formula; system; theory; remark; theoretical mean energy of the majority-spin Te p level in the gap (above the valence band edge) [eV]; theoretical bottom of the majority-spin Te p level in the gap (above the valence band edge) [eV]; theoretical top of the majority-spin Te p level in the gap (above the valence band edge) [eV]; filling of the majority-spin Te p level in the gap [%]; share on Te of the majority-spin Te p level in the gap [%]
P63mc phase of AlN incorporating 3.0×10²¹ Te atoms per cm³ in place of 6.25% of its N atoms; neutral dopants on a regular lattice, r2SCAN cell of the dopant-free crystal, SOC off; LAK on r2SCAN geometries; "not checked against measurements; the structure may be peculiar to so small a cell"; 0.86; 0.54; 1.36; 100; 47